Calculated properties

r2SCAN+U predicts that Zn2Cr2O7 in Cm has an electrons per atom (filled shells, Zn 3d) of 9.9, a band centre from the valence band top (filled shells, Zn 3d) of -5.45 eV, an electrons per atom (filled shells, Cr 3d) of 3.9, a band centre from the valence band top (filled shells, Cr 3d) of -4.73 eV, an electrons per atom (filled shells, O 2p) of 4.9 and a band centre from the valence band top (filled shells, O 2p) of -4.07 eV.
r2SCAN+U gives monoclinic yttrium manganese fluoride (Y2MnF8) in C2/m an electrons per atom (filled shells, Y 4d) of 0.9, a band centre from the valence band top (filled shells, Y 4d) of -4.19 eV, an electrons per atom (filled shells, Mn 3d) of 5.1, a band centre from the valence band top (filled shells, Mn 3d) of -1.29 eV, an electrons per atom (filled shells, F 2p) of 5.6 and a band centre from the valence band top (filled shells, F 2p) of -3.30 eV.
r²SCAN gives tetragonal Fe-Zn compound Fe5Zn4 in I4/mmm an electrons per atom (filled shells, Fe 3d) of 6.9, a band centre from the Fermi level (filled shells, Fe 3d) of -2.61 eV, an electrons per atom (filled shells, Zn 3d) of 10 and a band centre from the Fermi level (filled shells, Zn 3d) of -7.70 eV.
r2SCAN+U predicts that monoclinic lithium bismuth nickel oxide (Li4BiNiO6) in C2 has an electrons per atom (filled shells, O 2p) of 5.1 and a band centre from the valence band top (filled shells, O 2p) of -2.69 eV.
r2SCAN+rVV10 gives LaInCl4 in Pnma an electrons per atom (filled shells, Cl 3p) of 5.4 and a band centre from the valence band top (filled shells, Cl 3p) of -3.27 eV.
r²SCAN gives ZrPd3Zn2 in P4/mmm an electrons per atom (filled shells, Zr 4d) of 3.0, a band centre from the Fermi level (filled shells, Zr 4d) of -2.14 eV, an electrons per atom (filled shells, Pd 4d) of 9.4, a band centre from the Fermi level (filled shells, Pd 4d) of -3.39 eV, an electrons per atom (filled shells, Zn 3d) of 10 and a band centre from the Fermi level (filled shells, Zn 3d) of -7.42 eV.
r2SCAN+rVV10 gives NaMgSbCl6 in P-31c an electrons per atom (filled shells, Sb 5s) of 2.0, a band centre from the valence band top (filled shells, Sb 5s) of -6.88 eV, an electrons per atom (filled shells, Sb 5p) of 1.9, an electrons per atom (filled shells, Cl 3p) of 5.6 and a band centre from the valence band top (filled shells, Cl 3p) of -2.34 eV.
r2SCAN+U gives rhombohedral KNiC2O6 in R-3 an electrons per atom (filled shells, K 3p) of 6.0, a band centre from the Fermi level (filled shells, K 3p) of -11.44 eV, an electrons per atom (filled shells, Ni 3d) of 8.1, a band centre from the Fermi level (filled shells, Ni 3d) of -2.88 eV, an electrons per atom (filled shells, C 2p) of 1.3 and a band centre from the Fermi level (filled shells, C 2p) of -6.37 eV.
r²SCAN predicts that tetragonal La-Y-Cu compound LaY2Cu in P4mm has an electrons per atom (filled shells, Cu 3d) of 9.7 and a band centre from the Fermi level (filled shells, Cu 3d) of -3.07 eV.
r2SCAN+rVV10 gives Cs3Rb2NaAs2 in P3m1 an electrons per atom (filled shells, As 4p) of 4.7 and a band centre from the valence band top (filled shells, As 4p) of -0.43 eV.
r²SCAN predicts that monoclinic nickel ruthenium arsenide (NiRuAs6) in C2/m has an electrons per atom (filled shells, Ni 3d) of 8.7, a band centre from the Fermi level (filled shells, Ni 3d) of -2.84 eV, an electrons per atom (filled shells, Ru 4d) of 7.4, a band centre from the Fermi level (filled shells, Ru 4d) of -2.45 eV, an electrons per atom (filled shells, As 4s) of 1.7 and a band centre from the Fermi level (filled shells, As 4s) of -11.11 eV.
r²SCAN predicts that orthorhombic strontium vanadium nitride (Sr2VN3) in Cmcm has an electrons per atom (filled shells, V 3d) of 3.2, a band centre from the valence band top (filled shells, V 3d) of -2.91 eV, an electrons per atom (filled shells, N 2p) of 4.4 and a band centre from the valence band top (filled shells, N 2p) of -2.03 eV.